Calculated properties

Compound, Symmetry, Case, Functional, Remark, γ_surf [J m⁻²]
Zr₆NO₂(001) surface, #58, 14.6 Å thick, vdW-DF2, doubtful: it includes the strain energy of another functional's geometry, 1.53
YHf₄Ru₅(110) surface, #123, 9.1 Å thick, HISS, doubtful: it includes the strain energy of another functional's geometry, 2.71